DFT results

When LiTlZrBr6 (P-31c) is calculated with r2SCAN+rVV10, the CBM effective mass is 1.50 mₑ. When Ta₂Nb₅Pd (#139) is calculated with DFT (r2SCAN), the bulk modulus is 192 GPa. We ran r2SCAN+rVV10 on MgTe (#166) and found that its basal-plane hole effective mass is 3.4 mₑ and its m_h* (∥ c) is 0.30 mₑ. When Sr₂CoGaN (#123) is calculated with DFT (r2SCAN), the plasma energy is 2.73 eV, the RMS Fermi velocity is 4.00 ×10⁵ m/s, the ρ_0λ product is 28.7 ×10⁻¹⁶ Ω m², the smallest intraband plasma frequency is 2.36 eV, the maximum plasma energy ħω_p is 3.35 eV and the product of bulk resistivity and mean free path (ρ_0λ) along the optimal axis is 20.8 ×10⁻¹⁶ Ω m². We ran DFT (r2SCAN) on YNbRu₂ (#123) and found that its L* is 80, its CIELAB a* is -4, its b* coordinate in CIELAB colour space is 4 and its chroma (C*_ab) is 5. We ran DFT (r2SCAN) on Co₄Si (#87) and found that its d ln μ/d ln V of the magnetic moment μ is 0.74 and its bulk modulus under hydrostatic loading is 179 GPa. We ran r2SCAN+rVV10 on Ba₅InBr₅ (#12) and found that its Ba 5d partial density of states at the Fermi level per eV per Ba atom is 0.34, its In 5s partial density of states at the Fermi level per eV per In atom is 0.004, its In 5p partial density of states at the Fermi level per eV per In atom is 0.44 and its Br 4p partial density of states at the Fermi level per eV per Br atom is 0.009. We ran DFT (r2SCAN) on PdPt6In (P4/mmm) and found that its density of states at the Fermi level with spin-orbit coupling is 1.07 per eV per atom.